DFT results

RPBE on r2SCAN geometries gives dissolved Zr in Hf (space group P63/mmc) (remark: the same calculation in r2SCAN missed its lab check on differences between solutes) an equilibrium activation energy for diffusion by the vacancy mechanism, relative to its most stable site of 3.20 eV.
PBEsol on r2SCAN geometries predicts that dissolved Sn in Re (space group P63/mmc) (remark: the same calculation in r2SCAN missed its lab check on differences between solutes) has an equilibrium activation energy for diffusion by the vacancy mechanism, relative to its most stable site of 4.95 eV.